First-principles data

Q: What does vdW-DF3-opt2 give for the bismuth selenide Bi2Se3 (P63mc)?
A: The sliding barrier ΔE_slide is 2.25 meV/Å² and the sliding energy barrier (higher value if there are two interlayer gaps) is 2.25 meV/Å².

Q: What does r2SCAN, against HSE06's band edges give for H at an interstitial site in Cu3Cd2Zn2GaAl2Te8Se2 (C2)?
A: The position of the defect's donor level below E_CBM is 0.71 eV, the acceptor charge transition level referenced to the VBM is 0.75 eV, the depth ΔE of the deepest defect level from the closer of Ec and Ev is 0.71 eV and the ΔE_form(H_i, q = +1) at the VBM is 1.21 eV.

Task: estimate the r2SCAN meta-GGA result for Hf5TaPd8 (P4/mmm).
Answer: bulk modulus B0 165 GPa

Q: What does r2SCAN meta-GGA give for Co2IrPd6Pt intermetallic (P4/nmm)?
A: The magnetic moment is 0.00 Bohr magnetons per atom.

Q: What does G0W0 with the Bethe-Salpeter equation (from r2SCAN) give for CsGaS2-mC16 (C2/c)?
A: The theoretical electron–hole binding energy counted in the optical gap E_opt is 0.77 eV.

Task: estimate the r2SCAN meta-GGA result for the (201) surface of CoPtP (Pnma) (no spin).
Answer: E_surf 1.49 J/m^2

Task: estimate the HSE06 hybrid DFT result for orthorhombic Sm2TiO5.
Answer: V/N 14.2 Å3/atom

Task: estimate the HSE06 hybrid DFT result for the gadolinium gallium oxide Gd24Ga8O47 (Pm).
Answer: theoretical electronic band gap Eg with SOC included 3.56 eV

Q: What does PBE0 give for Sr16YHf7O32 (Pm) (remark: the magnetic order is undecided)?
A: The largest local moment is 0.59 μB and the saturation magnetization is 0.01 T.

Task: estimate the r2SCANh result for CdGe52Te (F-43m).
Answer: magnetic moment 0.00 Bohr magnetons per atom

Q: What does r2SCAN+rVV10 give for Ta2FeIrGeSb (Pmn21)?
A: The D_calc is 12.77 g/cm^3, the decomposition energy (negative if stable) is 17 meV atom⁻¹ and the cohesive energy per atom is 6.43 eV atom⁻¹.

Q: What does r2SCAN meta-GGA give for the bismuth indium oxide BiIn2O5 (C2/c)?
A: The D_calc is 7.62 g/cm^3, the decomposition energy (negative if stable) is 107 meV atom⁻¹, the cohesive energy per atom is 4.13 eV atom⁻¹ and the density of states at the Fermi level is 0.31 per eV per atom.

Q: What does r2SCAN meta-GGA give for Pd2Cu intermetallic (Immm)?
A: The V/N is 13.9 Å3/atom.

Q: What does r2SCAN meta-GGA give for Sr2Ti2Sb2OF2 (I4/mmm)?
A: The D_calc is 5.31 g/cm^3, the decomposition energy (negative if stable) is -49 meV atom⁻¹, the cohesive energy per atom is 5.00 eV atom⁻¹ and the density of states at the Fermi level is 0.02 per eV per atom.

Q: What does rev-vdW-DF2 give for Bi2TeS2 (Pnma)?
A: The D_calc is 7.15 g/cm^3 and the decomposition energy (negative if stable) is 43 meV atom⁻¹.

Task: estimate the DFT (PBEsol) result for La7ThTa7SiO32 (100) (P1).
Answer: E_surf 0.89 J/m^2

Q: What does r2SCAN meta-GGA give for a (010)-oriented surface of Hf3Os2AuIn intermetallic (Cmmm) (slab: large)?
A: The hydrogen adsorption energy calculated with the r²SCAN functional is -0.18 eV.

Q: What does HSEsol give for La2BeGeO6 (Fm-3m)?
A: The magnetic moment is 0.00 Bohr magnetons per atom.

Task: estimate the r2SCAN meta-GGA result for the bismuth ruthenium oxide Bi5Ru2O12 (C2/m).
Answer: theoretical band gap Eg 0.74 eV

Task: estimate the r2SCAN meta-GGA result for Ca3Cd8 intermetallic (Immm).
Answer: bulk modulus B0 42 GPa

Task: estimate the r2SCAN meta-GGA result for the strontium silver telluride Sr4AgTe5 (P3m1) (remark: the magnetic order is undecided).
Answer: largest local moment 0.15 μB, saturation magnetization 0.01 T, modulus of the electron spin polarization P(EF) 27 % and magnetic energy difference ΔE = E_other − EFM (lowest-energy other order) -0.4 meV per magnetic atom

Task: estimate the r2SCAN meta-GGA result for BaPbAlSbO6 (311) (F-43m).
Answer: E_surf 1.11 J/m^2

Q: What does r2SCAN+U give for an O interstitial in melilite-type Sr2MnSi2O7?
A: The binding energy for single-O insertion is -0.26 eV, the relaxation volume of one O interstitial is -10.4 Å3, the net cell magnetic moment change ΔM for one added O atom is 0.00 μB and the magnitude of ΔV on incorporation of one O atom is 10.4 Å3.

Task: estimate the HSE06 hybrid DFT result for the scandium hafnium tantalum oxide ScHfTaO6 (Pbcn).
Answer: formation enthalpy -3.42 eV atom⁻¹